Computed values

HISS run on near-interfacial V_O defect with one S atom added, a-SiO2 on a-InGaZnO4, 0.8 Å into the amorphous InGaZnO4 from interface 1 (remark: one site in one model; shallow levels aren't counted; the passivant doesn't stay bonded at the defect; includes a wider rearrangement of the stack; a more oxidized form may be more stable; its depth differs with its charge) finished: preferred charge state for a Fermi level at the valence band top of amorphous InGaZnO4 = 6 e
PBEsol run on B substituted for Si at the coincidence interface of tetragonal MoSi2(110) and the Si-terminated 3C-SiC(111) surface, one solute atom per 0.71 nm², matched at 4:9 surface cells, rotated by 0.1°, SiC strained by -2% and -2.3% (remark: not checked against measurements; an idealized interface, with no sites tried inside the SiC; the solute relaxes over 1 Å off that site) finished: E_seg,min (from a substitutional site in bulk MoSi2, negative if bound) = 0.01 eV
r2SCAN-D4/SMD//B3LYP-D4 run on the aqueous cleavage of the Zr-N bond of ZrF3-NH2 (a cluster model of the oxidised surface of a nitride of Zr) by acid hydrolysis with H3O⁺, 3 further explicit waters, etchant at 1 mol/L, hydrolysis (remark: this method missed its lab check; includes the metal's uptake of water; the metal may hold too few waters) finished: free energy of the pre-reaction complex with respect to the isolated reactants at 25 °C = -151.4 kJ mol⁻¹, Gibbs energy of the transition state relative to the separated reactants (Zr-N breaking and H transfer, 25 °C) = -105.5 kJ mol⁻¹, free energy of the product complex with respect to the isolated reactants at 25 °C = -167.4 kJ mol⁻¹
rev-vdW-DF2 run on alpha-cristobalite SiO2 (101) surface carrying 4.9 × 10¹⁴ single silanols/cm², band of the O-H stretch of weakly hydrogen-bonded OH bonded to Si (the higher in wavenumber of 2 such; 2 modes per cell) at the reacting site before the step O-SiMe3* + Al2Me6 → O-Al2Me5* + SiMe4 (earlier: SiMe3(NMe2) binds at O-H and loses NMe2 as HNMe2), 1.6 nm² cell (remark: such values missed their lab check in r2SCAN+rVV10) finished: intensity-weighted average harmonic wavenumber = 3608 cm-1
r2SCAN+rVV10 run on TiO2(110) (rutile, fluorinated, terminal F: 5.2 nm⁻², bridging F: 5.2 nm⁻²), etch step *TiF + *O + HF(g) + H2O(g) → *TiF-F + *O-H + H2O(g) (HF splitting its H-F bond over TiF and O, with H2O as the proton's relay), 1.15 nm² cell (remark: sensitive to the slab's thickness; the surface is metastable, as it has a lower form) finished: ΔZPE for co-adsorbing both reactant molecules prior to reaction = 0.16 eV, ZPE(separated products) − ZPE(separated reactants) = 0.15 eV
HSE06 on r2SCAN geometries run on amorphous In-Ga-Zn-O (In:Ga:Zn = 1:1:4), Zn atom (bonded to 4 O at 1.93 to 2.09 Å) (the higher in coupling of 2 such), defect-free, quenched sample 6 (remark: such values missed their lab check; a learned potential made the glass) finished: ⁶⁷Zn quadrupole coupling C_Q (eQV_zz/h) = 16.7 MHz
ωB97X-D3(BJ) run on the gas-phase silylation Ni(EtCp)2 + SiH4 → Ni(EtCp)(SiH3) + EtCpH, EtCpH: 1-ethylcyclopentadiene finished: distance between the Ni and C atoms of the reacting bond in the first reactant = 2.18 Å, Mayer bond order of the reacting Ni-C bond in the first reactant = 1.85, Hirshfeld atomic charge on nickel in reactant 1 = 0.22 e, separation between the H and Si atoms of the second reactant's reacting bond = 1.48 Å, MBO of the reacting H–Si bond in reactant 2 = 0.96
r2SCAN run on amorphous indium zinc oxide with an atomic In:Zn ratio of 1:1, O atom (bonded to 1 In and 3 Zn; 2.69 Å from the defect) at an O vacancy with one H 2.0 Å away (charge -1; as H on metal; the missing O was bonded to 3 In and 1 Zn; the metals nearest to the vacant site are Zn at 1.5 Å, In at 2.0 Å, In at 2.3 Å, In at 2.8 Å and In at 3.0 Å) (remark: such values missed their lab check; a learned potential made the glass; it may ionize in a larger cell; metals trap two of the electrons, and in HSE06 such forms are almost never as stable as charge +1) finished: C_Q (e²qQ/h) of ¹⁷O = -0.96 MHz, η (EFG) = 0.33
r2SCAN run on Mo2C (Pbcn), dissolved Ag, rich limits set by the pure elements or spontaneous vacancies, ignoring other compounds (remark: not checked against measurements) finished: equilibrium interstitial diffusion activation energy Q in the Mo-rich limit, measured from its lowest-energy site = 4.85 eV, equilibrium interstitial diffusion activation energy Q in the C-rich limit, measured from its lowest-energy site = 5.10 eV
one-shot HSE06 on r2SCAN+rVV10 orbitals and geometries run on a free-standing (001) film of 6 cation layers cut from antipolar orthorhombic (Pbca) HfO2, indexed on a 10.0 × 5.2 × 5.0 Å cell, bare, doped with 2 Al for Hf and 1 O vacancy per 52 Å² cell, dopants in the second cation layer (remark: not checked against measurements; includes a move of the O vacancy to the surface; the k-mesh can miss a band edge) finished: dopant-side surface ionization potential = 8.37 eV, IE (face away from the dopants) = 7.29 eV, χ (dopant-side surface) = 3.69 eV, electron affinity χ on the far side of the film = 2.61 eV, computed energy gap (counting any surface states) = 4.7 eV
r2SCAN-D4/SMD//B3LYP-D4 run on OH⁻-mediated Sc–N bond scission in the ScN model cluster ScCl2(H2O)-NHSc(OH)2(H2O) in water, 3 further explicit waters, etchant at 1 mol/L, hydrolysis (remark: this method missed its lab check; the change with temperature is unreliable; the metal has fewer neighbors than in many solids, so may react far more easily than its film; the metal may hold too few waters; ωB97M-V's barriers on metals are below measured ones; forms with a further bridge, which can be much lower, were left out) finished: log10 of the per-bond transition state theory rate in s⁻¹ at 80 °C in 1 M etchant = 6.3
optB88-vdW//rev-vdW-DF2 run on the reaction Si3H8* → SiH3SiH2* + SiH3* on Si-terminated NbSi2(10-12) precovered with 6.5 Br per nm², 1.53 nm² cell (remark: the same calculation in rev-vdW-DF2 missed its lab check on clean surfaces' barriers; the surface itself rearranges; an adsorbed state may be short-lived; the layer rearranges into a higher form than its reference, and a lower one may exist; only an estimate, as no saddle converged) finished: E_a from the adsorbed reactant = 2.53 eV